DFT results

At the LAK on r2SCAN geometries level, an In atom (bonded to 6 O; 3.65 Å from the defect) at an O vacancy holding two H (charge 0; as two H on metals; the missing O was bonded to 3 In and 1 Zn; nearest metals In at 2.1 Å, In at 2.3 Å, Zn at 2.3 Å, In at 2.4 Å and Zn at 2.9 Å) in non-crystalline InGaZnO4 (remark: such values missed their lab check, which had only other elements; a learned potential made the glass; includes a lasting rearrangement of the glass) shows a ¹¹⁵In nuclear quadrupole coupling constant (C_Q) of -326 MHz.